With MACE-MPA-0 (machine-learned potential), we obtain for the (110) facet of Mn-Fe-Ni compound MnFe2Ni2 [P4/mmm] (3.5 Å film) a surface energy per unit area of 2.06 J/m2.